Calculated properties

HSE06 on r2SCAN geometries run on a-Ga-Zn-O (cation ratio Ga:Zn = 2:1), O atom (bonded to 3 Ga; 3.89 Å from the defect) at interstitial H (charge -1; as a hydroxyl; nearest metals Ga at 2.5 Å, Ga at 2.5 Å, Zn at 2.9 Å, Ga at 3.0 Å and Ga at 3.2 Å) (remark: such values missed their lab check; a learned potential made the glass; metals trap two of the electrons, and in HSE06 such forms are almost never as stable as charge +1; includes a lasting rearrangement of the glass) finished: C_Q(¹⁷O) = 5.07 MHz
r²SCAN run on amorphous In-Ga-Zn oxide (In:Ga:Zn = 1:1:2), Zn atom (bonded to 4 O; 3.15 Å from the defect) at an O vacancy (charge 0; the missing O was bonded to 2 Ga and 1 Zn; nearest metals Ga at 1.6 Å, Ga at 1.6 Å, Zn at 2.4 Å, Zn at 3.2 Å and Zn at 3.6 Å) (remark: such values missed their lab check; a learned potential made the glass) finished: ⁶⁷Zn quadrupolar coupling constant C_Q = -15.9 MHz, asymmetry parameter η of the electric field gradient tensor = 0.58
rev-vdW-DF2 run on reaction Ti(CH3)2Cp2* + H* → Ti(CH3)2(Cp)* + CpH* on Al-terminated Al3Ti(110) (remark: this method puts whole depositions too far uphill) finished: ΔE of reaction with adsorbates at infinite separation = -0.27 eV
ωB97X-D3(BJ) run on gaseous Ni(OAc)⁻, triplet, anion of: (acetato)nickel (remark: a ground state's spin is unsure) finished: net Hirshfeld charge on the Ni atom = -0.40 e, Hirshfeld charge on the acetato ligand = -0.60 e, Ni Hirshfeld spin population = 1.91, Hirshfeld spin population on the acetato ligand = 0.09